Simulation summary

Compound; Space group; Case; Method; Remark; m_e* [m_e]; measured
monoclinic Al1 Ga2 O6 Sc1; #8; -0.75% (100) biaxial strain; LAK; -; 0.37; -
SrTiO3; Amm2; -; SCAN; -; 0.62; SrTiO3 (Pm-3m): electron mass 1.3 m_e (density-of-states, degenerate n-type, Schottky barrier tunnelling)
α-silicon nitride; #159; -2.25% (0001) biaxial strain; GFN1-xTB (tight binding); -; 1.07; Si3N4 (amorphous): electron mass 0.5 m_e (film, approximate value)
rutile ZnF2; P42/mnm; +1.5% uniaxial strain along [001]; LDA; -; 0.42; -
orthorhombic Al2 As3 Ga1; #44; -3.6% strain applied along the [100] axis; mBJ; doubtful; 0.38; -
rhombohedral Fe1 La1 O6 Sr2; #148; -; PBE; -; 1.05; -
hexagonal ordered W0.5Mo0.5O2; #187; -; PBEsol; -; 0.64; -
S1 Se1 W1; -; nanosheet, uniaxially strained in-plane by +3%, normal to a shortest lattice vector; PBEsol; -; 0.35; -
monoclinic H4 K1 N2 Na1; #6; at 3 gigapascals; LDA; -; 0.39; -
half-Heusler TiPtGe; #216; -0.8% (001) biaxial strain; PBE; doubtful; 0.53; -
orthorhombic gallium tantalate; #36; (010) in-plane biaxial strain of +2%, no out-of-plane cell relaxation; PBE; -; 0.66; -
zincblende aluminum phosphide; -; -0.8% (111) biaxial strain; WC; -; 0.32; -
orthorhombic Hf1 Mg4 O8 Ti1; #17; -; AM05; doubtful; 4.67; -
rhombohedral Ag1 Cl1 La1 N1; #160; -; LDA (VWN); -; 0.37; -
monoclinic Al4 O8 Sn1 Zn1; #12; -; PBE; -; 0.61; -
SrPbZrTiO6; Pmm2; -1.5% uniaxial strain along [001]; PBE; doubtful; 0.80; -